Compound	Space group	System	Method	Remark	Result
YGeAsO6	P312	-	r2SCAN, quasi-harmonic to first order	-	r2SCAN Grüneisen parameter γ at 300 K 0.95; (∂P/∂T)_V at 300 K (r2SCAN) 2.47 MPa/K
K2OsO4	Pbam	-	r2SCAN+rVV10	-	total magnetic moment per atom 0.0 μB per atom
CrWO4	C2/m	temperature: 300	r²SCAN	-	four-phonon scattering rate of heat-carrying phonons normalized to their total rate at 300 K (Boltzmann equation, r2SCAN functional) 2.7 %; phonon mean-free-path at a normalised accumulated thermal conductivity of 0.5 at 300 K (Peierls–Boltzmann equation, r²SCAN) 78.2 nm
NaLi2Ca3Mg3SbAs2Te3	P3m1	-	r²SCAN	-	incompressibility 40 GPa
In2TeSe4	I4/m	-	DD-r2SCANH with spin-orbit coupling	-	calculated VBM–CBM gap 2.2 eV
BiInTe	Pnma	temperature: 600, bands: hse06, carriers: electrons, doping: 19	perturbation theory (r2SCAN)	-	high-frequency dielectric constant ε∞ used in the AMSET calculation 13.0
Cs4AuCl3	Im-3m	temperature: 600, bands: hse06, doping: 21	Boltzmann transport at a constant relaxation time (r2SCAN's bands fitted to HSE06's, with spin-orbit coupling)	-	S (p-type, 10²¹ cm⁻³, 600 K, constant τ) 69 μV/K; inertial (conductivity) effective mass at 10²¹ holes/cm³ and 600 K 1.39 mₑ; hole complexity factor at 600 K and p = 10²¹ cm⁻³ 0.8; power factor S²σ at optimal hole doping at 600 K for a relaxation time of 10 fs 8.7 μW/(cm K²); best-axis power factor S²σ at optimal hole doping at 600 K for a relaxation time of 10 fs 8.7 μW/(cm K²); ratio of the maximum p-type power factor along the best axis to the worst-axis power factor at the same carrier concentration and 600 K 1.0
Na4Ca4Mn8Sn3Sb5	P4mm	-	r²SCAN	-	elastic shear modulus 25 GPa; tensile modulus 62 GPa
Th6AsS4	C2/m	-	r²SCAN	-	incompressibility 103 GPa
CuCdAuSiTe4	Pc	-	HSE06+D3	-	formation energy -0.2 eV atom⁻¹
Y5Bi2O6F9	C2	-	r²SCAN	-	mass density 6.29 g/cm³; formation energy with respect to competing phases 19 meV/atom; crystal binding energy relative to isolated atoms 5.89 eV atom⁻¹
Ni2Be3Si	R-3m	-	PBEsol	-	line resistivity at 8 nm linewidth and 300 K (square cross-section) 19.6 uOhm cm
Sr2AgSc2Ge2VO12	I4_1/acd	temperature: 300	PBEsol	-	maximum directional κ_lat at T = 300 K from the phonon BTE with PBEsol force constants 1.38 W/(m·K); orientation-averaged κph at 300 K with all elements monoisotopic, from PBEsol Boltzmann transport 1.30 W/(m·K); τ_4ph⁻¹/τ_tot⁻¹ of heat-carrying modes (300 K, BTE, PBEsol) 22.9 %; phonon mean free path at 50% cumulative lattice thermal conductivity at 300 K (BTE, PBEsol) 1.7 nm; PBEsol lattice thermal conductivity κa at T = 300 K from the Peierls–Boltzmann equation 1.26 W/(m·K); lattice thermal conductivity along the b axis at 300 K from the Boltzmann transport equation with PBEsol 1.26 W/(m·K)
SrCaHgGe	P4/nmm	(2 0 1) facet	r²SCAN	-	surface energy 0.7 J m⁻²
Nd2Mn2O7	Fd-3m	-	HSE06	-	frequency of the most intense IR-active phonon with the HSE06 hybrid functional 335 cm^-1; integrated molar absorption coefficient of the strongest IR line at the HSE06 level 8188 km/mol per formula unit; summed intensity of all IR-active modes per unit volume with the HSE06 hybrid functional 112.63 km/mol per Å³; HSE06-calculated ratio of the strongest infrared line's strength to the summed strength of all lines 56 %; frequency of the highest optical mode at Γ calculated with the HSE06 hybrid functional, neglecting LO–TO splitting 660 cm^-1
Ca2HfN2	R-3m	-	r2SCAN+rVV10	-	spectral width of the transparent region above the lowest plasmon frequency 0.00 eV; photon-energy span of the hyperbolic band 0.69 eV; chroma in the L*a*b* color space 24; perceptual lightness L* 60; a* (redness/greenness) 18; b* 16
Zn2Sn2SbAs3	C2	-	r2SCAN+rVV10	-	mass density 5.62 g/cm³; formation energy with respect to competing phases 14 meV/atom; crystal binding energy relative to isolated atoms 2.98 eV atom⁻¹
Li2Bi2O5	C2/m	-	r²SCAN	-	photon-energy span of the hyperbolic band 0.78 eV; chroma in the L*a*b* color space 23; perceptual lightness L* 59; a* (redness/greenness) 16; b* 16; solar absorptance of a flat surface 71 %
Ca7Bi3O2	Cmmm	-	Meep, on r2SCAN+rVV10	-	polarization extinction ratio (PER) of the wire grid at 365 nm 25.9 dB; wire-grid polarizer transmittance at 365 nm 66 %
MnAl3Sb3Se	R3m	-	HSE06	-	formation energy with respect to competing phases 26 meV/atom
Co3Ni	Pm-3m	-	r²SCAN	-	mass density 9.14 g/cm³; formation energy with respect to competing phases 14 meV/atom; crystal binding energy relative to isolated atoms 4.72 eV atom⁻¹; DOS at EF 0.73 per eV per atom
ErNbRu2	Fm-3m	(3 1 1) facet	r²SCAN	-	vacuum work function 3.3 eV
Ba2FeSbS5	Pnma	-	r2SCAN+rVV10	without LO-TO splitting	highest optical phonon frequency at Γ 393 cm^-1
Sn2GeRuS4	Cmc21	-	HSE06	-	calculated VBM–CBM gap 2.3 eV
VWO5	P-1	-	r2SCAN+U	without LO-TO splitting	highest optical phonon frequency at Γ 962 cm^-1
PdCdAs	I4/mmm	-	r²SCAN	-	formation energy with respect to competing phases 38 meV/atom; DOS at EF 0.27 per eV per atom
Zn2GeAs5	I-42m	-	r²SCAN	-	total magnetic moment per atom 0.0 μB per atom
NaAg2	Fd-3m	(1 0 0) facet	r²SCAN	-	surface energy 0.7 J m⁻²
In3PS4	I-43m	-	r²SCAN	-	mass density 3.93 g/cm³; crystal binding energy relative to isolated atoms 3.12 eV atom⁻¹
RhPdAl2	Fm-3m	(3 3 1) facet	PBEsol	-	vacuum work function 4.7 eV
MgAl3	P4/mmm	-	r²SCAN	-	total magnetic moment per atom 0.0 μB per atom
AgCu3O2	R-3m	temperature: 600, bands: hse06, carriers: electrons, doping: 19	perturbation theory (r2SCAN+U)	-	high-frequency dielectric constant ε∞ used in the AMSET calculation 6.9